First-principles data

Al₉Y₃Zn₂ (space group Immm, orthorhombic) by r²SCAN => small-sphere absorption in water over the 400–700 nm range 10 μm²/μm³, small-sphere absorption in water over the 700–1350 nm range 3.9 μm²/μm³
Rh₂TiZn (space group P4/mmm, tetragonal) by r²SCAN => ε1 at 633 nm 14, imaginary part of the relative permittivity at 633 nm 29
Fe₄InNb (space group F-43m, cubic) by r²SCAN => logarithmic derivative of the magnetic moment with respect to volume 1.12, bulk modulus B 150 GPa
ordered Cs₀.₆Na₀.₄Br (space group Immm, orthorhombic) by r2SCAN+rVV10 => effective electron mass in the a direction 0.37 m0, c-axis electron effective mass 0.38 m0, b-axis electron effective mass 0.39 m0
CrTiVW (space group F-43m, cubic) by r²SCAN => absolute local spin moment on V including SOC 1.11 μB, absolute local spin moment on W including SOC 0.22 μB, absolute local spin moment on Cr including SOC 0.97 μB
Sr2SF2 (space group P-3m1) by r²SCAN => stiffness matrix element C11 99.8 GPa, stiffness matrix element C12 36.6 GPa, stiffness matrix element C13 42.9 GPa, stiffness matrix element C33 112 GPa, stiffness matrix element C44 39.9 GPa, stiffness matrix element C14 -2.9 GPa
Ga₉Ru₅Sm₂ (space group I4/mmm, tetragonal) by r²SCAN => imaginary part of the interband dielectric function at 0.5 eV 11, imaginary part of the interband dielectric function at 0.75 eV 14, imaginary part of the interband dielectric function at 1 eV 20, imaginary part of the interband dielectric function at 1.25 eV 32, imaginary part of the interband dielectric function at 1.5 eV 25, imaginary part of the interband dielectric function at 2 eV 18
Au₂CaIn (space group Fm-3m, cubic) by r²SCAN => avg. Bader charge (Ca) 1.41 e, avg. Bader charge (Au) -0.94 e, avg. Bader charge (In) 0.48 e
HgIn4SnS8 (space group R3m) by r²SCAN => shortest In–S bond length 2.50 Å, shortest Hg–S bond length 2.55 Å, shortest Sn–S bond length 2.73 Å
Ca₂Ge₄InPt₃ (space group P-4m2, tetragonal) by r²SCAN => plasma energy ħω_p 5.08 eV, r.m.s. Fermi speed 7.26 ×10⁵ m/s, ρ0 × λ 14.4 ×10⁻¹⁶ Ω m², min. plasma freq. 4.29 eV, maximum plasma frequency 5.44 eV, resistivity scaling figure of merit ρλ for the best axis 12.8 ×10⁻¹⁶ Ω m²
Nb₂O₆Pd (space group C2/c, monoclinic) by r²SCAN => B/G 2.95, longitudinal sound velocity 5.79 km s⁻¹, shear wave velocity 2.80 km s⁻¹, mean sound speed 3.14 km s⁻¹, characteristic Debye temperature Θ 397 K, minimum lattice thermal conductivity 1.1 W m⁻¹ K⁻¹
N₂PtTi₃ (space group P6₃/mmc, hexagonal) by r²SCAN => small-sphere absorption in water over the 400–700 nm range 18 μm²/μm³, small-sphere absorption in water over the 700–1350 nm range 4.4 μm²/μm³